Computed values

crystal & symmetry & method & formation energy from the elements [eV per atom] \\
\hline
tetragonal CoNi & I41/amd & DFT (r2SCAN) & -0.01 \\